Simulation summary

## reaction NiCp(NO)* → Ni(NO)* + (Cp)* on Ni-terminated δ-Ni2Si(100) (axes b < a < c) precovered with 5.7 CH3 per nm², 1.05 nm² cell
harmonic transition-state theory on rev-vdW-DF2 results
remark: this method missed its lab check on clean surfaces' barriers; the layer rearranges into a higher form than its reference, and a lower one may exist; may be too fast, as any rise to the separated fragments isn't counted
log10 of the forward rate constant in s⁻¹ at 200 °C: -2.0
log10 of the forward rate constant in s⁻¹ at 300 °C: 0.8
log10 of the forward rate constant in s⁻¹ at 400 °C: 2.8
log10 γ (reaction probability per gas-phase collision with the surface, no blocking by the layer, 300 °C): -4.5

## reaction MoO2(acac)2* + O* → MoO2(CH3C(O)CHC(CH2)O)(acac)* + OH* on Mo(321) precovered with 7.8 O per nm², 1.67 nm² cell, acac: acetylacetonate
harmonic transition-state theory on r2SCAN+rVV10//rev-vdW-DF2 results
remark: the same calculation in rev-vdW-DF2 missed its lab check on clean surfaces' barriers; the layer rearranges into a higher form than its reference, and a lower one may exist; no saddle, and the path may rise further; may be too fast, as any rise to the separated fragments isn't counted
log₁₀(k1/s⁻¹), forward step, per site with θ = 1 for each adsorbed reactant, T = 200 °C: -4.1
log₁₀(k1/s⁻¹), forward step, per site with θ = 1 for each adsorbed reactant, T = 300 °C: -1.6
log₁₀(k1/s⁻¹), forward step, per site with θ = 1 for each adsorbed reactant, T = 400 °C: 0.2

## the reaction Hf(NH)I* → HfI* + NH* on Hf/N-terminated HfN(100)
harmonic transition-state theory on RPBE//rev-vdW-DF2 results
remark: the saddle is mainly another motion than the bond's breaking
log10 of the forward rate constant in s⁻¹ at 200 °C: -15.4
log10 of the forward rate constant in s⁻¹ at 300 °C: -10.6
log10 of the forward rate constant in s⁻¹ at 400 °C: -7.2
log10 of the reverse reaction rate per site in s⁻¹ at unit coverages and 300 °C: 7.6

## the reaction Ru(acac)2(CO)2* → Ru(CH3C(O)CHC(CH2)O)(acac)(CO)2* + H* on Ru(0001) precovered with 13.2 Al per nm², 1.59 nm² cell, acac: acetylacetonate
harmonic transition-state theory on rev-vdW-DF2 results
remark: this method missed its lab check on clean surfaces' barriers; the surface itself rearranges; the search may have missed a lower arrangement of the layer; may be too fast, as any rise to the separated fragments isn't counted
log10 of the forward rate constant in s⁻¹ at 200 °C: -0.6
log10 of the forward rate constant in s⁻¹ at 300 °C: 1.9
log10 of the forward rate constant in s⁻¹ at 400 °C: 3.7
log10 γ at 300 °C, γ = reaction probability per gas-surface collision: 0.0

## reaction SiH2Cl2* → SiHCl2* + H* on Si-terminated PtSi(011) (axes b < a < c) precovered with 3.8 CH2CHCH2 per nm², 1.58 nm² cell
harmonic transition-state theory on rev-vdW-DF2 results
remark: this method missed its lab check on clean surfaces' barriers
log10 of the forward rate constant in s⁻¹ at 200 °C: 3.2
log10 of the forward rate constant in s⁻¹ at 300 °C: 4.6
log10 of the forward rate constant in s⁻¹ at 400 °C: 5.6
log10 of the reverse reaction rate per site in s⁻¹ at unit coverages and 300 °C: 0.6
log10 γ (reaction probability per gas-phase collision with the surface, no blocking by the layer, 300 °C): -7.8

## dissociation of MoBr3* into MoBr2* and Br* on Si-terminated hexagonal MoSi2(10-11)
harmonic transition-state theory on rev-vdW-DF2 results
remark: this method missed its lab check on barriers; the surface itself rearranges
log10 of the forward rate constant in s⁻¹ at 200 °C: 8.5
log10 of the forward rate constant in s⁻¹ at 300 °C: 9.2
log10 of the forward rate constant in s⁻¹ at 400 °C: 9.8
log10 of the reverse reaction rate per site in s⁻¹ at unit coverages and 300 °C: 5.1

## C2H6* → 2 CH3* on Al-terminated Ni2Al3(10-11)
harmonic transition-state theory on RPBE//rev-vdW-DF2 results
log10 of the forward rate constant in s⁻¹ at 200 °C: -9.9
log10 of the forward rate constant in s⁻¹ at 300 °C: -5.9
log10 of the forward rate constant in s⁻¹ at 400 °C: -3.1
log10 of the reverse reaction rate per site in s⁻¹ at unit coverages and 300 °C: -12.4
log10 γ at 300 °C, γ = reaction probability per gas-surface collision: -20.5

## the reaction Ni(CH2CHCH)* → Ni* + CH2CHCH* on Al/Ni-terminated NiAl(110) precovered with 6.4 Al(CH3) per nm², 0.94 nm² cell
harmonic transition-state theory on r2SCAN+rVV10//rev-vdW-DF2 results
remark: the same calculation in rev-vdW-DF2 missed its lab check on clean surfaces' barriers; the layer rearranges into a higher form than its reference, and a lower one may exist; an adsorbed state may be short-lived
log10 of the forward rate constant in s⁻¹ at 200 °C: 7.3
log10 of the forward rate constant in s⁻¹ at 300 °C: 8.3
log10 of the forward rate constant in s⁻¹ at 400 °C: 9.1
log10 of the reverse reaction rate per site in s⁻¹ at unit coverages and 300 °C: 6.7

## Si(CH3)3(OC(CH3)(CHC(CH3)(O)))* dissociation to CH3* + Si(CH3)2(OC(CH3)(CHC(CH3)(O)))* on the (111) facet of platinum
harmonic transition-state theory on RPBE//rev-vdW-DF2 results
remark: the reactant is unbound in this method, so this means little
log10 of the forward rate constant in s⁻¹ at 200 °C: -4.8
log10 of the forward rate constant in s⁻¹ at 300 °C: -2.0
log10 of the forward rate constant in s⁻¹ at 400 °C: 0.0

## the reaction Sc(acac)3* → Sc(CH3C(O)CHC(CH2)O)(acac)2* + H* on Al/Sc-terminated Al3Sc(111) precovered with 1.5 acac per nm², 2.03 nm² cell, acac: acetylacetonate
harmonic transition-state theory on optB88-vdW//rev-vdW-DF2 results
remark: the same calculation in rev-vdW-DF2 missed its lab check on clean surfaces' barriers; the barrier may be too high, as the path starts above the reactants' lowest state; the layer rearranges into a higher form than its reference, and a lower one may exist; may be too fast, as any rise to the separated fragments isn't counted
log10 of the forward rate constant in s⁻¹ at 200 °C: 3.5
log10 of the forward rate constant in s⁻¹ at 300 °C: 5.1
log10 of the forward rate constant in s⁻¹ at 400 °C: 6.3
log10 γ (reaction probability per gas-phase collision with the surface, no blocking by the layer, 300 °C): 0.0

## the reaction Ir(hfac)(CO)2* → Ir(CO)2* + hfac* on Ir(111) precovered with 1.2 hfac per nm², 1.61 nm² cell, hfac: hexafluoroacetylacetonate
harmonic transition-state theory on r2SCAN+rVV10//rev-vdW-DF2 results
remark: the same calculation in rev-vdW-DF2 missed its lab check on clean surfaces' barriers; the barrier may be too high, as the path starts above the reactants' lowest state; DFT didn't follow the whole path; may be too fast, as any rise to the separated fragments isn't counted
log10 of the forward rate constant in s⁻¹ at 200 °C: 1.3
log10 of the forward rate constant in s⁻¹ at 300 °C: 3.2
log10 of the forward rate constant in s⁻¹ at 400 °C: 4.4
log10 γ (reaction probability per gas-phase collision with the surface, no blocking by the layer, 300 °C): 0.0

## reaction Co(iPr-amd)2* → Co(iPr-amd)* + iPr-amd* on Si-terminated CoSi2(111) precovered with 6.1 Co per nm², 1.49 nm² cell, iPr-amd: N,N'-diisopropylacetamidinate
harmonic transition-state theory on r2SCAN+rVV10//rev-vdW-DF2 results
remark: the same calculation in rev-vdW-DF2 missed its lab check on clean surfaces' barriers; the program warned about an electronic state; DFT didn't follow the whole path; may be too fast, as any rise to the separated fragments isn't counted; may be bound too weakly, as this method favours another spin
log10 of the forward rate constant in s⁻¹ at 200 °C: 13.0
log10 of the forward rate constant in s⁻¹ at 300 °C: 13.1
log10 of the forward rate constant in s⁻¹ at 400 °C: 13.1

## reaction Rh(EtCp)(chd)* → Rh(cyclo[C(CHCH3)CHCHCHCH])(chd)* + H* on Rh(211) precovered with 11.2 H per nm², 1.78 nm² cell, chd: 1,3-cyclohexadiene
harmonic transition-state theory on RPBE//rev-vdW-DF2 results
remark: may be too fast, as any rise to the separated fragments isn't counted; the reactant is unbound in this method, so this means little
log10 of the forward rate constant in s⁻¹ at 200 °C: 7.2
log10 of the forward rate constant in s⁻¹ at 300 °C: 8.1
log10 of the forward rate constant in s⁻¹ at 400 °C: 8.8

## the reaction Al(hfac)Cl* → AlCl* + hfac* on Al/Cu-terminated θ-CuAl2(101), hfac: hexafluoroacetylacetonate
harmonic transition-state theory on RPBE//rev-vdW-DF2 results
remark: the saddle has no imaginary mode on a rigid slab
log10 of the forward rate constant in s⁻¹ at 200 °C: -1.0
log10 of the forward rate constant in s⁻¹ at 300 °C: 1.6
log10 of the forward rate constant in s⁻¹ at 400 °C: 3.4

## reaction Hf(CH3O)(MeCp)2(CH2)* → Hf(CH3O)(MeCp)2* + CH2* on Si-terminated HfSi(210) (axes b < c < a)
harmonic transition-state theory on optB88-vdW//rev-vdW-DF2 results
remark: the same calculation in rev-vdW-DF2 missed its lab check on barriers
log10 of the forward rate constant in s⁻¹ at 200 °C: 1.3
log10 of the forward rate constant in s⁻¹ at 300 °C: 3.4
log10 of the forward rate constant in s⁻¹ at 400 °C: 4.9
log10 of the reverse reaction rate per site in s⁻¹ at unit coverages and 300 °C: 2.3

## the reaction SiH3Cl* → SiH3* + Cl* on Si-terminated C54-TiSi2(111) precovered with 10.3 CH3 per nm², 1.36 nm² cell
harmonic transition-state theory on RPBE//rev-vdW-DF2 results
remark: the surface itself rearranges; the layer rearranges into a lower form than its reference; the layer has a lower arrangement that the search missed; counts from the reactant's rearranged layer; the top may be too high, as its layer is in a higher form than the reactant's; may include a further rebuilding of the surface; the barrier may be too low, as DFT didn't follow the whole path; the reactant is unbound in this method, so this means little
log10 of the forward rate constant in s⁻¹ at 200 °C: -26.0
log10 of the forward rate constant in s⁻¹ at 300 °C: -19.7
log10 of the forward rate constant in s⁻¹ at 400 °C: -15.3

## the reaction MoOCl4* + SiCl3* → MoOCl3* + SiCl4* on Si-terminated Mo5Si3(110)
harmonic transition-state theory on optB88-vdW//rev-vdW-DF2 results
remark: the same calculation in rev-vdW-DF2 missed its lab check on barriers; the barrier may be too low, as DFT didn't follow the whole path; a much lower path may exist
log₁₀(k1/s⁻¹), forward step, per site with θ = 1 for each adsorbed reactant, T = 200 °C: -0.3
log₁₀(k1/s⁻¹), forward step, per site with θ = 1 for each adsorbed reactant, T = 300 °C: 1.9
log₁₀(k1/s⁻¹), forward step, per site with θ = 1 for each adsorbed reactant, T = 400 °C: 3.5

## the reaction Al(EtCp)(CH3)2* → Al(EtCp)(CH3)* + CH3* on Al-terminated RuAl(100)
harmonic transition-state theory on optB88-vdW//rev-vdW-DF2 results
remark: the same calculation in rev-vdW-DF2 missed its lab check on barriers; an adsorbate's ring lies on the surface, and has nearly left its metal
log10 of the forward rate constant in s⁻¹ at 200 °C: 3.3
log10 of the forward rate constant in s⁻¹ at 300 °C: 5.1
log10 of the forward rate constant in s⁻¹ at 400 °C: 6.4

## CH3CH(CH3)O* → CH3CHCH3* + O* on N/Ti-terminated TiN(100)
harmonic transition-state theory on RPBE//rev-vdW-DF2 results
log10 of the forward rate constant in s⁻¹ at 200 °C: -1.4
log10 of the forward rate constant in s⁻¹ at 300 °C: 1.4
log10 of the forward rate constant in s⁻¹ at 400 °C: 3.4
log10 of the reverse reaction rate per site in s⁻¹ at unit coverages and 300 °C: 3.7

## CH3O* → HCHO* + H* on Si/Ti-terminated Ti5Si3(0001)
harmonic transition-state theory on rev-vdW-DF2 results
remark: this method missed its lab check on barriers; the program warned about an electronic state
log10 of the forward rate constant in s⁻¹ at 200 °C: 4.1
log10 of the forward rate constant in s⁻¹ at 300 °C: 5.5
log10 of the forward rate constant in s⁻¹ at 400 °C: 6.5
log10 of the reverse reaction rate per site in s⁻¹ at unit coverages and 300 °C: -0.9

## the reaction SiCl4* → SiCl3* + Cl* on Co/Si-terminated CoSi(100) precovered with 1.9 (EtCp) per nm², 1.56 nm² cell
harmonic transition-state theory on RPBE//rev-vdW-DF2 results
remark: DFT didn't follow the whole path; may be too fast, as any rise to the separated fragments isn't counted; the reactant is unbound in this method, so this means little
log10 of the forward rate constant in s⁻¹ at 200 °C: 4.9
log10 of the forward rate constant in s⁻¹ at 300 °C: 6.3
log10 of the forward rate constant in s⁻¹ at 400 °C: 7.2

## dissociation of adsorbed SiCl2OCH3 into adsorbed SiClOCH3 and adsorbed Cl on the Si-terminated (021) surface of ZrSi2 (c < a < b setting)
harmonic transition-state theory on RPBE//rev-vdW-DF2 results
log10 of the forward rate constant in s⁻¹ at 200 °C: 2.0
log10 of the forward rate constant in s⁻¹ at 300 °C: 3.8
log10 of the forward rate constant in s⁻¹ at 400 °C: 5.2
log10 of the reverse reaction rate per site in s⁻¹ at unit coverages and 300 °C: -0.2

## reaction TaI* → Ta* + I* on Si-terminated TaSi2(10-12) precovered with 15.7 Si per nm², 1.53 nm² cell
harmonic transition-state theory on rev-vdW-DF2 results
remark: this method missed its lab check on clean surfaces' barriers; the surface itself rearranges; the layer rearranges into a lower form than its reference; counts from the reactant's rearranged layer; the top may be too high, as its layer is in a higher form than the reactant's; the layer is metastable
log10 of the forward rate constant in s⁻¹ at 200 °C: 1.8
log10 of the forward rate constant in s⁻¹ at 300 °C: 3.6
log10 of the forward rate constant in s⁻¹ at 400 °C: 4.9

## SiH2SiH2* → 2 SiH2* on Si-terminated Mo3Si(110) with 5.9 nm⁻² of preadsorbed O, 1.35 nm² cell
harmonic transition-state theory on r2SCAN+rVV10//rev-vdW-DF2 results
remark: the same calculation in rev-vdW-DF2 missed its lab check on clean surfaces' barriers; an adsorbate has partly split; the saddle has no imaginary mode on a rigid slab; the layer rearranges into a higher form than its reference, and a lower one may exist
log10 of the forward rate constant in s⁻¹ at 200 °C: 8.3
log10 of the forward rate constant in s⁻¹ at 300 °C: 9.1
log10 of the forward rate constant in s⁻¹ at 400 °C: 9.6